Compound, Symmetry, Method, Bulk modulus B0 [GPa]
La4AuGa, P4/mmm, MACE-MPA-0 (machine-learned potential), 38
Rb2CdThSe4, P2/m, PET-OMat-S (machine-learned potential), 31
Al2Fe2ReCr3, Fmmm, SevenNet-0 (machine-learned potential), 169
Sc5In3N8, Pmmm, PET-OMAD-S (machine-learned potential), 189